DFT results

A Cl dopant on an As site in GaAs (neutral, Cl relaxed off-center) was studied in r2SCAN, where its off-centre shift of chlorine relative to the lattice site equals 0.96 Å.

A substitutional Cl impurity in C in Fd-3m, cubic (defect charge -1, spin magnetic moment 2 μ_B) was studied in r2SCAN, where its off-centre shift of chlorine relative to the lattice site equals 0.41 Å.